DFT results

compound; symmetry; theory; result
In-Ga compound In2Ga; #12; r2SCAN meta-GGA; energy above hull 82 meV/atom
Ba-Al compound Ba7Al10; #166; r2SCAN meta-GGA; "energy above hull 0.0 meV/atom; cohesive energy 3.25 eV/atom; states at Fermi level 0.30 per eV per atom; unenhanced Sommerfeld coefficient 12.2 mJ/(mol K²); density 3.91 g/cm³"
strontium cobalt fluoride (Sr5Co3F19); #9; r2SCAN+U; "energy above hull 0.0 meV/atom; density 4.43 g/cm³"
scandium niobium carbide (Sc5Nb2C5); #12; r2SCAN meta-GGA; "energy above hull 119 meV/atom; cohesive energy 6.51 eV/atom; states at Fermi level 0.39 per eV per atom; unenhanced Sommerfeld coefficient 11.2 mJ/(mol K²); density 4.80 g/cm³"
Sc6AtO12; #148; r2SCAN meta-GGA; "energy above hull 16 meV/atom; density 4.94 g/cm³; formation energy with spin-orbit coupling -3.052 eV/atom"
(C4N4S4Cl2)(PF6); C2/c; r2SCAN+rVV10; "energy above hull 178 meV/atom; cohesive energy 4.33 eV/atom; density 2.19 g/cm³"
In7Ga4; P-6m2; r2SCAN meta-GGA; energy above hull 76 meV/atom
iron vanadium oxide (FeV4O12); #1; r2SCAN+U; energy above hull 106 meV/atom